Simulation summary

- SnSi13 (space group Imm2): r²SCAN calculated widest gap near the Fermi level 0.353 eV, calculated gap between filled and empty levels 0.353 eV